With PBEsol on rescaled r2SCAN geometries, we obtain for a free-standing (100) slab, 0.67 nm thick, of tetragonal NbP (I4_1md, No. 109) (4-atomic-layer film with current flowing along [010] at 300 K) (remark: not checked against measurements) a ballistic conductance per unit width G/W of 4.16 G₀/nm, an area-normalized ballistic conductance of 0.485 ×10¹⁵ S/m², a per-area ballistic conductance ratio (G/A)/(G/A)_bulk of 7.53 and a σ/σ_bulk (same constant τ) of 4.41.